PBEsol predicts that cubic Sr₃AsCl₃ (space group No. 221) has an elastic constant C44 of 15.27 GPa, a Poisson's ratio (Hill average) of 0.238, a longitudinal speed of sound in a polycrystal of 4.384 km/s, a transverse speed of sound in a polycrystal of 2.572 km/s and an elastic Debye temperature of 269.5 K.
MS-PBEl predicts that monoclinic Zr₂Pd (space group No. 12) (remark: doubtful: it includes the strain energy of another functional's geometry) has an energy of formation of -0.5 eV/atom.